Computed values

crystal	case	functional	remark	result
HCOOH* → COOH* + H* on Rh(111) already carrying 6.0 × 10¹⁴ Cl adatoms/cm²	1.01 nm² cell	r2SCAN+rVV10//rev-vdW-DF2	the same calculation in rev-vdW-DF2 missed its lab check on clean surfaces' barriers; the slab's lower magnetic state isn't used; the clean surface's value is doubtful	TS energy shift, covered minus clean surface, gas-referenced 0.12 eV
amorphous In-Ga-Zn-O (In:Ga:Zn = 1:2:1)	O atom (neighbours Ga at 1.85 Å (which has 4 O), Ga at 1.96 Å (4 O), In at 2.11 Å (6 O); 3.69 Å from the defect) at interstitial H (charge -1; as H on metal; nearest metals Zn at 1.6 Å, Ga at 1.8 Å, In at 3.1 Å, Ga at 3.2 Å and Ga at 3.2 Å)	LAK ΔSCF on r2SCAN geometries	not checked against measurements; a learned potential made the glass; usually not the lowest form at this charge; without the cell's charged background, about 0.2 eV higher per unit of positive charge	O 1s core-level binding energy shift relative to the O average in the defect-free film -0.74 eV
AlN(0001) with θ(NH$_{2}$) = 0.75 and θ(NH$_{3}$) = 0.25 per top-layer Al atom	reaction N-H* + Ru(acac)2(CO)2 → N-Ru(acac)(CO)2* + Hacac (Ru(acac)2(CO)2 = bis(acetylacetonato)dicarbonylruthenium), 1.00 nm² cell, gas at 10 Pa	transition-state theory on optB88-vdW//r2SCAN+rVV10	r2SCAN+rVV10 missed its lab check on sticking probabilities; a higher saddle may lie on the way; crowded by its periodic images; no saddle was found; the polar slab has an unscreened field	base-10 logarithm of the per-site net rate in s⁻¹ at 150 °C, assuming no competing reactions -7.7; base-10 logarithm of the per-site net rate in s⁻¹ at 250 °C, assuming no competing reactions -5.8; base-10 logarithm of the per-site net rate in s⁻¹ at 350 °C, assuming no competing reactions -4.7; base-10 logarithm of the per-site net rate in s⁻¹ at 450 °C, assuming no competing reactions -4.1
hydrogenated silicon nitride glass (SiN:H, H atomic fraction 20%) represented by Si$_{44}$N$_{62}$H$_{26}$	one Kr atom, at one cell's lowest site, centred 2.19 Å from the nearest atom of the undisturbed glass, closest contact Kr to H 2.49 Å	PBE0-D3(BJ) on r2SCAN+rVV10 geometries	not checked against measurements; the glass is a bond-switching model	gas insertion energy E$_{ins}$ (w.r.t. the free gas, negative for binding) 0.37 eV
substitutional Pd at the Ti site 4.7 Å below the Si-terminated C54-TiSi$_{2}$(111) surface	axes a < b < c	rev-vdW-DF2	this method missed its lab check on pure metals; the clean surface is partly reconstructed	energy to replace one titanium atom with palladium using the elemental solids as reservoirs 1.64 eV
the reaction AlHCl2* → AlHCl* + Cl* on Al/Co-terminated CoAl(110)	-	rev-vdW-DF2	-	Al-Cl separation at the saddle point for the dissociating bond 2.55 angstrom; imaginary frequency of the transition state (magnitude, rigid slab) 78 cm⁻¹; net atomic Bader charges summed over the adsorbate in the transition state -0.04 e; E$_{ZPE}$(TS) − E$_{ZPE}$(IS) -0.01 eV
the gas-phase reaction Ti(OMe)4(NMe3) → Ti(OMe)4 + NMe3	-	PBE0-D3(BJ)	not checked against measurements	BDE_298 54.0 kJ mol⁻¹; reaction entropy at a temperature of 298 K and a pressure of 1 bar 187 J/(mol K)
amorphous In-Ga-Zn-O (In:Ga:Zn = 4:2:3)	O atom (bonded to 2 In and 1 Ga at 1.82 to 2.13 Å), defect-free, quenched sample 6	DFT (r2SCAN)	such values missed their lab check; a learned potential made the glass	¹⁷O quadrupole coupling C_Q (eQV_zz/h) 4.62 MHz; quadrupolar asymmetry parameter η$_{Q}$ 0.17
reaction TaBr5* + AlCl3* → AlBrCl3* + TaBr4* on the Al-terminated Al3Ta(110) surface	-	harmonic transition-state theory on RPBE//rev-vdW-DF2	close to its periodic image, so may depend on the cell's size; further bonds break past the saddle	lg(k$_{f}$/s⁻¹) at 200 °C, site-normalised, unit coverages 2.8; lg(k$_{f}$/s⁻¹) at 300 °C, site-normalised, unit coverages 4.4; lg(k$_{f}$/s⁻¹) at 400 °C, site-normalised, unit coverages 5.5; log10 of the reverse reaction rate per site in s⁻¹ at unit coverages and 300 °C -2.0
ZnTe	H-H pair (H$_{i}$–H$_{i}$), in its lowest form at each charge	hybrid DFT (HSE06)	not checked against measurements	lowest principal value of the force dipole tensor at defect charge q = 0 (positive when it dilates the crystal) 1.6 eV; second-largest principal component of the elastic dipole tensor for charge state 0 (positive if the defect expands the lattice) 1.9 eV; maximum eigenvalue of the elastic dipole tensor P$_{ij}$ for q = 0 (positive = expansive) 1.9 eV
gas-phase dissociative ionization e⁻ + tBuI → CH3CICH3⁺ + CH3 + 2 e⁻	parent molecule: tert-butyl iodide	ωB97M-V//ωB97X-D3(BJ)	-	thermochemical reaction threshold ΔE(0 K) 10.78 eV
gaseous SiN⁺	triplet, cation of: silicon mononitride	PBE0-D3(BJ)//ωB97X-D3(BJ)	the singlet is spin-contaminated, so the true gap is probably about twice this	ΔE(triplet → singlet) excluding zero-point energy 0.48 eV
sulfur at a Σ7 (321)[-111] symmetrical tilt grain boundary in body-centered cubic molybdenum	interstitial, 1.08 solute atoms per nm²	r2SCAN + Landauer transport	this method missed its lab check on pure metals' clean boundaries; may not be converged	excess specific resistance relative to the clean boundary 0.037 fΩ m²; specific resistance 0.803 fΩ m²; electron reflection coefficient R (mean) 48.9 %; Landauer conductance divided by cross-sectional area 0.6088 ×10¹⁵ S/m²
I loss from adsorbed SiI$_{3}$N(C(CH$_{3}$)(NCH(CH$_{3}$)$_{2}$))(CH(CH$_{3}$)$_{2}$) to give SiI$_{2}$N(C(CH$_{3}$)(NCH(CH$_{3}$)$_{2}$))(CH(CH$_{3}$)$_{2}$)* and I* on the Si termination of NiSi$_{2}$(111)	-	r2SCAN+rVV10//rev-vdW-DF2	the same calculation in rev-vdW-DF2 missed its lab check; the barrier may be too low, as DFT didn't follow the whole path	E$_{TS}$ relative to the gas-phase reactant 0.05 eV
amorphous In-Ga-Zn-O (In:Ga:Zn = 2:2:1)	O atom (neighbours Zn at 2.06 Å (which has 4 O), In at 2.13 Å (5 O), In at 2.13 Å (5 O), In at 2.19 Å (6 O)), defect-free, quenched sample 5	HSE06 ΔSCF on r2SCAN geometries	not checked against measurements; a learned potential made the glass	O 1s core-level binding energy shift relative to the O average in the defect-free film 0.33 eV
gas-phase ion-pair formation e⁻ + CNMe → CH2NC⁺ + H⁻ + e⁻	parent molecule: methyl isocyanide	PBE0-D3(BJ)//ωB97X-D3(BJ)	not checked against measurements	thermochemical reaction threshold ΔE(0 K) 12.80 eV